Simulation summary

## Dy₂S₂Te (space group I4/mmm)
PBEsol results
density of states within about 0.2 eV of the Fermi energy: 3.024 states/eV per atom
spin polarization near the Fermi level: -86.67 %
largest local magnetic moment (spin contribution): 4.692 μB

## ZrBi₁₂O₂₀ sillenite
HSE06 results
formation energy per atom: -1.36 eV atom⁻¹

## Bi₂In₂Au₅ (space group P-3m1)
PBEsol results
mean atomic volume: 22.6 Å3/atom

## Bi₄Ca₄K₂RbCs (space group I4mm)
PBEsol results
mean atomic volume: 41.3 Å3/atom

## ZnNi₃La₂Sb₄ (space group P-4m2)
PBEsol results
lattice parameter a: 4.510 Å
unit cell dimension c: 10.01 Å
density: 8.207 g/cm3
average nearest-neighbor distance: 2.696 Å
shortest Sb nearest-neighbour distance: 2.479 Å
maximum first-shell Sb–neighbour separation r_max: 2.630 Å

## ilmenite-type TiZnO₃, +2% biaxial strain parallel to (0001)
HSEsol results
calculated smallest direct gap: 4.742 eV
observed: unstrained TiZnO3 (R-3): band gap 3.1 eV

## BiSr₂RbO₅ (space group Immm)
LMBJ results
calculated smallest direct gap: 2.946 eV

## LaBi2O4Cl (space group P4/mmm), -0.5% biaxial strain in the (001) plane
r2SCAN results
onset of the high-absorption region (α ≥ 10/μm): 3.899 eV
spectral reflectance at 589 nm: 17.75 %
refractive index at a wavelength of 589 nm: 2.456
extinction coefficient k at 589 nm: 0.015
refractive index at a wavelength of 193 nm: 2.582
extinction coefficient k at 193 nm: 1.734

## NiTi₇ (space group Im-3m)
WC results
density of states within about 0.2 eV of the Fermi energy: 1.989 states/eV per atom

## Ge₆S₃Se₂Te (space group Cm), +2.4% biaxial strain parallel to (001)
PBEsol results
calculated smallest direct gap: 0.234 eV

## ScKFr₂Cl₆ (space group Fm-3m)
SCAN results
remark: doubtful
electron effective mass m*: 2.58 m_e

## GaIr₂Fe₄Si (space group P-4m2)
r2SCAN results
C13: 198.5 GPa
C33: 234.3 GPa
C44: 127.7 GPa
largest local magnetic moment (spin contribution): 3.024 μB
ν_VRH: 0.370
longitudinal sound velocity v_l (polycrystalline): 4.973 km s⁻¹